First-principles data

CsCl-type SrCd; revTPSS; DOS near E_F (about ±0.4 eV) 0.732 states/eV per atom